Simulation summary

r²SCAN run on Ca2CuAu3 in Fmmm finished: absorption of a small sphere in water (400 to 700 nm) = 23 μm²/μm³, absorption of a small sphere in water (700 to 1350 nm) = 12 μm²/μm³
r²SCAN run on LaIrAuAl5 in #44 finished: resistivity times mean free path along worst axis = 21.7 ×10⁻¹⁶ Ω m²
r²SCAN run on Lu2O2(SO4) (lutetium oxysulfate) in #15 finished: formation energy = -2.9 eV/atom
r²SCAN run on R-niobium pentoxide finished: bulk over shear modulus = 2.88, longitudinal sound speed = 7.19 km/s, transverse sound speed = 3.51 km/s, mean sound speed = 3.94 km/s, Debye temperature = 486 K, minimum lattice thermal conductivity = 1.4 W/(m K)
r2SCAN+U run on LiAg3Mn2O6 in #12 finished: distance to the next valence band of its spin = 0.00 eV
r²SCAN run on MgHfPd2Ga2 in #164 finished: plasma frequency = 5.62 eV, rms Fermi velocity = 6.58 ×10⁵ m/s, resistivity times mean free path = 10.9 ×10⁻¹⁶ Ω m², lowest plasma frequency = 5.39 eV, highest plasma frequency = 6.04 eV, resistivity times mean free path along best axis = 9.42 ×10⁻¹⁶ Ω m²
r²SCAN run on LiRhP4O12 in #15 finished: formation energy = -2.1 eV/atom
r²SCAN run on Ag2PaF8 in #42 finished: nearest neighbours (Pa–F) = 2.12 Å, nearest neighbours (Ag–F) = 2.15 Å
r²SCAN run on YbZnPb in #186 finished: states at the Fermi level = 0.25 per eV per atom
HSE06 run on Ca2TaWN5 in #36 finished: calculated band gap = 2.6 eV
r²SCAN run on Li2SnP6O18 in #1 finished: mean Bader basin volume (Li) = 3.4 Å³, mean Bader basin volume (Sn) = 9.4 Å³, mean Bader basin volume (P) = 2.9 Å³, mean Bader basin volume (O) = 17.1 Å³
r2SCAN+rVV10 run on CsNa2TeCl in Cmcm finished: electron density of states mass = 0.30 m_e, effective density of conduction states at 300 K = 4.1e+18 per cm³, distance to the next conduction band = 1.23 eV, hole mass = 1.3 m_e, hole density of states mass = 2.8 m_e, effective density of valence states at 300 K = 1.2e+20 per cm³